1. MnAl2Te4 (I-42m): r2SCANh max. atomic moment 4.46 μ_B, saturation magnetic polarisation J_s 0.00 T
2. V3S4 (C2/m): PBE max. atomic moment 1.51 μ_B, saturation magnetic polarisation J_s 0.00 T, spin polarization ratio at the Fermi energy (absolute value) 0.0 %, energetic preference for ferromagnetism over the lowest-lying alternative ordering -43 meV per magnetic atom
3. Li2FeSiO4 (P2_1/m): r2SCAN+U max. atomic moment 3.40 μ_B, saturation magnetic polarisation J_s 0.00 T, energetic preference for ferromagnetism over the lowest-lying alternative ordering -13 meV per magnetic atom
4. Cs2IrF6 (P-3m1): PBE max. atomic moment 0.50 μ_B, saturation magnetic polarisation J_s 0.00 T, energetic preference for ferromagnetism over the lowest-lying alternative ordering -3 meV per magnetic atom